Calculated properties

crystal; system; theory; remark; XPS chemical shift of Ti 2p3/2 from the substrate component [eV]
clean TiN(100) slab; "surface Ti atom (bonded to 5 N, and to Cl of the adsorbate; 0.1 Å below the adsorbate-free surface's top heavy atom; one of 3 alike) beside intact adsorbed SiHCl3, adsorbate coverage of 0.86 per nm²"; PBEsol ΔSCF on r²SCAN+rVV10 geometries; "its lab check passed, but had no case like this; at best metastable, as a reacted form is lower"; -0.01
clean C54 TiSi2(001) surface; "surface Ti atom (bonded to H and 8 Si, and to C of the adsorbate; 0.1 Å above the adsorbate-free surface's top heavy atom) beside intact adsorbed InMe3, adsorbate coverage of 0.64 per nm²"; RPBE ΔSCF on r²SCAN+rVV10 geometries; "its lab check passed, but had no case like this; the thin slab distorts; the surface is metastable, as it has a lower form; at best metastable, as a reacted form is lower"; 0.72